r2SCAN gives the CaZnPH (11$\bar{2}$0) surface in R$\bar{3}$m (4.0 Å film) a distance between the top and bottom atomic planes of the slab of 2.170 Å and a minimum nearest-neighbour distance of 1.657 Å.
HSE06 predicts that the Ba$_2$OHI (100) surface in C2/m (12.2 Å film) has a distance between the top and bottom atomic planes of the slab of 10.19 Å and a minimum nearest-neighbour distance of 2.429 Å.
r2SCAN gives the RhPd$_3$As$_8$ (0001) surface in R$\bar{3}$ (6.9 Å film) (remark: doubtful: the cells may differ in a second way, such as a distortion that only some of them made, so their differences needn't come from the stated change) a distance between the top and bottom atomic planes of the slab of 6.227 Å and a minimum nearest-neighbour distance of 2.433 Å.
r2SCAN predicts that the (100) surface of Zr2PdH2 in I4/mmm (6.3 Å film) has a distance between the top and bottom atomic planes of the slab of 5.116 Å and a minimum nearest-neighbour distance of 1.998 Å.
HSE06 gives the BaH$_4$O$_2$Br$_2$ (001) surface in C2/c (15.2 Å film) a distance between the top and bottom atomic planes of the slab of 15.29 Å and a minimum nearest-neighbour distance of 0.962 Å.
HSE06 predicts that the YHOSe (010) surface in P2$_1$/m (11.8 Å film) has a distance between the top and bottom atomic planes of the slab of 11.50 Å and a minimum nearest-neighbour distance of 0.960 Å.
r2SCAN predicts that the KSnH (010) surface in P2$_1$/m (11.4 Å film) has a distance between the top and bottom atomic planes of the slab of 9.332 Å and a minimum nearest-neighbour distance of 1.803 Å.
r2SCAN predicts that the B$_5$P$_2$AsSb$_2$ (010) surface in Imm2 (5.1 Å film) (remark: doubtful: the cells may differ in a second way, such as a distortion that only some of them made, so their differences needn't come from the stated change) has a distance between the top and bottom atomic planes of the slab of 4.052 Å.